Simulation summary

crystal, symmetry, case, method, result
hexagonal ordered NbSe1.5Te0.5, P-6m2, -, r2SCAN+D3(BJ), elastic stiffness c33 43.30 GPa; elastic stiffness c44 7.43 GPa; ν (Hill average) 0.311
orthorhombic ordered Ba0.75Ca0.25, Pmm2, -, DFT (r2SCAN), mean atomic volume 59.1 Å^3/atom
orthorhombic Au5Ti, Cmmm, at 10 GPa, DFT (r2SCAN), mean atomic volume 16.4 Å^3/atom
orthorhombic Ir5W, Cmmm, -, DFT (LDA), calculated band-gap energy 0.00 eV